r2SCAN run on w-aluminum nitride, Ti-Y pair (Ti_Al–Y_Al), q = +1 (remark: such values missed their lab check) finished: defect-induced change in the 1s binding energy of one nitrogen atom 1.3 Å from the center of the defect (initial-state model, relative to the perfect crystal) = 0.86 eV, defect-induced change in the 1s binding energy of one nitrogen atom 1.9 Å from the center of the defect (initial-state model, relative to the perfect crystal) = 1.29 eV, mean initial-state N 1s binding energy shift of 2 atoms at 2.7 Å from the defect centre, relative to the pristine crystal = 0.00 eV, mean initial-state N 1s binding energy shift of 2 atoms at 3.0 Å from the defect centre, relative to the pristine crystal = 0.94 eV, mean initial-state N 1s binding energy shift of 2 atoms at 3.3 Å from the defect centre, relative to the pristine crystal = 0.62 eV, defect-induced change in the 1s binding energy of one nitrogen atom 3.6 Å from the center of the defect (initial-state model, relative to the perfect crystal) = 0.11 eV
r2SCAN run on wurtzite gallium nitride (P6_3mc), Sc-Si pair (Sc_Ga–Si_Ga), q = +1 (remark: such values missed their lab check) finished: defect-induced change in the 1s binding energy of one nitrogen atom 1.1 Å from the center of the defect (initial-state model, relative to the perfect crystal) = 0.30 eV, mean initial-state N 1s binding energy shift of 2 atoms at 2.4 Å from the defect centre, relative to the pristine crystal = 0.78 eV, initial-state N 1s core-level binding-energy shift relative to the perfect crystal (single atom 2.6 Å from the defect center, lower value of the 2 inequivalent sites at that distance) = -0.08 eV, initial-state chemical shift of the nitrogen 1s binding energy, referenced to the perfect lattice, for the atom with the higher value of 2 distinct kinds lying 2.6 Å from the centre of the defect = -0.01 eV, defect-induced change in the 1s binding energy of one nitrogen atom 3.2 Å from the center of the defect (initial-state model, relative to the perfect crystal) = 0.71 eV, initial-state N 1s core-level binding-energy shift relative to the perfect crystal (single atom 3.5 Å from the defect center, lower value of the 2 inequivalent sites at that distance) = -0.14 eV
r2SCAN run on h-boron nitride, C substitutional on N, at the experimental lattice parameters, charge state +1 (remark: such values missed their lab check) finished: mean initial-state N 1s binding energy shift of 6 atoms at 2.5 Å from the defect centre, relative to the pristine crystal = 0.93 eV, defect-induced change in the 1s binding energy of one nitrogen atom 3.6 Å from the center of the defect (initial-state model, relative to the perfect crystal) = 0.65 eV